Simulation summary

compound, space group, system, theory, remark, electron effective mass m* [mₑ]
A-La₂O₃, -, -, GGA-PBEsol, doubtful, 1.35
Pb2CdS3, Immm, -, LAK, doubtful, 0.28
GeBiTe₃, P3̄1m, -, DFT-LDA, doubtful: the gap is so narrow that the bands may be inverted, 0.07
NiV₂O₆, Amm2, -, PBEsol+U, doubtful, 2.08
Rb₂CuAuCl₆, I4/mmm, -, r2SCAN+D3(BJ), doubtful: the gap is so narrow that the bands may be inverted, 0.17
YSbS₃, P2₁/m, -, BLYP, -, 0.74
Ba₂MgAsSb, Cmc2₁, -, HISS+SOC, -, 0.37
SnTeS₄, C2/m, -, DFT-LDA, -, 0.48
PbCl₃, Fm3̄m, -, HSEsol, -, 0.23
CsRbH₂Br₄, I422, -, vdW-DF-cx, -, 0.35
TaO₂I, Cmcm, "nanosheet, 1 layer", r2SCAN+D3(BJ), -, 0.32
In₂SeS, P6₃mc, -, HISS, -, 0.16
Tl₃AsSe₂S, Cm, -, DFT-LDA, doubtful: the gap is so narrow that the bands may be inverted, 0.32
Sb₂SSe₂, R3m, -, HSE06+D3, -, 0.19
MgBrAt, C2/m, -, LDA (VWN), -, 0.20
Sc₂O₂ClBr, Pmm2, "nanosheet, 1 layer", r2SCAN+D3(BJ)-ATM, -, 1.17
Cs₂SrSnGeSe₄, Cm, -, revTPSS, -, 0.41
Ba₃CaTe₃Se, Amm2, -, GGA-PBEsol, doubtful, 0.36
ZnReF₆, R3̄, -, GGA-PBEsol, -, 2.46
B₂NP, Pmc2₁, -, WC, -, 0.37
Li₆TaBiO₈, Fmm2, -, SCAN, -, 1.06
KNa₃O₂, Imma, -, LMBJ, -, 0.62
K2Na2ThO4, C2/m, -, GGA-PBEsol, -, 0.57
Li3YAs2, P-3m1, -, r²SCAN, -, 0.33